- LiMg3Ga3 (132) surface (Cmcm, #63): DFT-r2SCAN work function φ 3.86 eV
- α-Al4SiC4: Boltzmann equation in r²SCAN+rVV10 fractional contribution of intermode tunnelling to κph at T = 300 K from the phonon Boltzmann equation in r2SCAN 1.09 %, max-to-min anisotropy ratio of the phonon thermal conductivity at 300 K from r²SCAN BTE calculations 1.62, lattice thermal conductivity along the least conductive direction at 300 K (BTE, r2SCAN) 20.79 W/(m·K), mean relative phonon linewidth at 300 K (BTE, r2SCAN) 0.87 %, average κ_lat (r2SCAN+vdW, 300 K) 29.3 W/(m·K)
- CuAuSe3 (C2/c): DFT-r2SCAN volume per atom 24.6 Å3/atom
- CaPtSi3 (I4mm, #107): DFT-r2SCAN density 6.04 g/cm3, energy relative to competing phases 14 meV/atom, cohesive energy per atom 5.03 eV atom⁻¹, electronic density of states at the Fermi level N(EF) 0.27 per eV per atom